When berlinite (AlPO4) (-4.5% uniaxial strain along [11-20], other dimensions held) is calculated with HSE06@PBE, the theoretical Eg (direct) is 7.815 eV.
When InGaAl2N4 (indium gallium aluminum nitride) in P3m1, no. 156 (+1% uniaxial strain along [1-100], other dimensions held) is calculated with HSE06@PBE, the theoretical Eg (direct) is 2.377 eV.
When InAlN2 (indium aluminum nitride) in C2/m, no. 12 is calculated with DFT-PBEsol, the theoretical Eg (direct) is 1.705 eV. In experiments on Al0.5In0.5N (alloy, wurtzite, P63mc), the optical gap is 2.56 eV (film, sputtered on sapphire, degenerate n-type 10^20-10^21 cm-3, Burstein-Moss shifted).
We ran PBE0@PBE on AlInO3 (aluminum indium oxide) in R-3c, no. 167 (+2% biaxial strain in the (0001) plane) and found that its theoretical Eg (direct) is 3.803 eV.
We ran WC on t-HfO2 (+2% biaxial strain in the (001) plane, other dimensions held) and found that its theoretical Eg (direct) is 4.348 eV. Experimentally, unstrained HfO2 (phase not stated) has a smallest direct gap of 5.9 eV.
We ran GW (G0W0 from PBE) on W2SSeTe2 in P3m1 (-1.5% biaxial strain in the (0001) plane) and found that its theoretical Eg (direct) is 1.622 eV.
When phenacite-type Ge3N4 is calculated with HSE06@PBE, the theoretical Eg (direct) is 3.272 eV.
When GaS (gallium sulfide) in P6_3mc, no. 186 (+1.12% shear strain between [1-100] and [11-20]) is calculated with r2SCAN+rVV10, the theoretical Eg (direct) is 2.097 eV. In experiments on unstrained GaS (phase not stated), the smallest direct gap is 3.05 eV (single crystal, 77 K).
We ran DFT-HSE06 on WSnS4 (tungsten tin sulfide) in P-6m2, no. 187 and found that its theoretical Eg (direct) is 1.599 eV.
We ran DFT-PBEsol on Hf3ZrO8 (hafnium zirconium oxide) in I-42m, no. 121 and found that its theoretical Eg (direct) is 4.554 eV.
When Y2ScInN4 (yttrium scandium indium nitride) in I4/mmm, no. 139 is calculated with mBJ, the theoretical Eg (direct) is 1.383 eV.
When Ga3AlAs3Sb in Cm, no. 8 (+1.6% uniaxial strain along [001], other dimensions held) is calculated with HSE06@PBE, the theoretical Eg (direct) is 0.893 eV.